Simulation summary

* ZnO, vanadium at the Zn position, charge +2, spin 1/2, about Cs symmetry, nucleus: Zn with 4 O at 1.94 to 2.10 Å, 3.28 Å from the atom with the most spin, mean of 4 alike: hybrid DFT (HSE06) zinc-67 nuclear quadrupole coupling constant (NQCC) 22.9 MHz, EFG asymmetry (Vxx − Vyy)/Vzz 0.11, Voronoi spin population of the atom 0.002 electrons, s contribution to the site's PAW-sphere spin magnetisation 0.001 electrons, integrated p spin density inside the atomic PAW sphere 0.001 electrons